First-principles data

According to harmonic transition-state theory on rev-vdW-DF2, the conversion of adsorbed CH3OH and adsorbed fluorine into adsorbed CH3O and adsorbed HF on Mo(321) (remark: this method missed its lab check on barriers) has a common logarithm of the rate constant of the forward reaction in s⁻¹ per site, at 200 °C and unit coverages of 5.8, a common logarithm of the rate constant of the forward reaction in s⁻¹ per site, at 300 °C and unit coverages of 7.0, a common logarithm of the rate constant of the forward reaction in s⁻¹ per site, at 400 °C and unit coverages of 7.9 and a log10 of the reverse rate constant in s⁻¹ at 300 °C, per site at unit coverages of 9.3. At the harmonic transition-state theory on RPBE//rev-vdW-DF2 level, the reaction CCHCHCCCH2CH2CO* → CCH2CH2CO* + CCHCHC* on Ru(0001) shows a lg(k_fwd/s⁻¹) at 200 °C of 7.1, a lg(k_fwd/s⁻¹) at 300 °C of 8.1, a lg(k_fwd/s⁻¹) at 400 °C of 8.8 and a log10 of the reverse rate constant in s⁻¹ at 300 °C, per site at unit coverages of 1.3.